wurtzite AlN in P63mc, Ag on Al's site, charge 0, spin 1, about C1 symmetry, nucleus: N with 3 Al at 1.83 to 1.87 Å and 1 Ag at 2.12 Å, 3.49 Å from the atom with the most spin by PBEsol on HSE06 geometries → isotropic part of the nitrogen-14 hyperfine tensor 3.28 MHz, nitrogen-14 anisotropic hyperfine parameter (A∥ − a)/2 4.96 MHz, e²Qq/h (¹⁴N) 2.17 MHz, atomic spin population (Voronoi partitioning) 0.239 electrons
h-BN in P63/mmc, B on N's site next to N on B's site, at the measured lattice, charge +1, spin 1/2, about Cs symmetry, nucleus: N with 1 N at 1.34 Å and 2 B at 1.38 to 1.55 Å, part of the defect, 1.34 Å from the atom with the most spin by DD-PBE0 on HSE06 geometries → isotropic part of the nitrogen-14 hyperfine tensor 11.4 MHz, nitrogen-14 anisotropic hyperfine parameter (A∥ − a)/2 18.0 MHz, e²Qq/h (¹⁴N) -3.75 MHz, atomic spin population (Voronoi partitioning) 0.319 electrons
β-Si3N4 in P63/m, interstitial Ag, charge 0, spin 1/2, about C3h symmetry, nucleus: N with 3 Si at 1.75 to 1.77 Å and 1 Ag at 2.53 Å, 2.53 Å from the atom with the most spin, mean of 3 alike by DD-PBE0 on HSE06 geometries → isotropic part of the nitrogen-14 hyperfine tensor 14.0 MHz, nitrogen-14 anisotropic hyperfine parameter (A∥ − a)/2 2.99 MHz, e²Qq/h (¹⁴N) -2.09 MHz, atomic spin population (Voronoi partitioning) 0.062 electrons
wurtzite GaN in P63mc, Mn on Ga's site next to a vacancy of N, charge +1, spin 2, about Cs symmetry, nucleus: N with 1 Mn at 1.93 Å and 3 Ga at 1.98 Å, 1.93 Å from the atom with the most spin by DD-PBE0 on HSE06 geometries → isotropic part of the nitrogen-14 hyperfine tensor -2.84 MHz, nitrogen-14 anisotropic hyperfine parameter (A∥ − a)/2 -1.61 MHz, e²Qq/h (¹⁴N) 1.09 MHz, atomic spin population (Voronoi partitioning) -0.064 electrons